Simulation summary

formula  symmetry  system  method  remark  energy per atom referenced to the Amm2 atomic arrangement [meV atom⁻¹]
Al1 In3 N2 P2  Imm2, orthorhombic  -  DFT (PBE)  -  -13.58
KLaTi2O6  P4/mmm  -  DFT-LDA  -  20.33
Mo1 O1 S3 W1  P1, triclinic  -  TPSS  doubtful: it includes the strain energy of another functional's geometry  -78.69
SrBaZr2O6  Fm-3m  -  r2SCAN meta-GGA  -  3.645
Al3 Ni3 Y1 Zr2  Ima2, orthorhombic  -  r2SCAN meta-GGA  doubtful: it includes the strain energy of another functional's geometry  -15.53
Hf3 O8 Sn1  C2/c, monoclinic  -  SevenNet-l3i5 (machine-learned potential)  -  -2.499
Ga1 In3 P4  Amm2, orthorhombic  atomic ordering with C2 symmetry  revPBE+D3(BJ)  -  -0.151
Al3 As4 B1  Amm2, orthorhombic  atomic ordering with Imm2 symmetry  PET-OMat-S (machine-learned potential)  -  0.343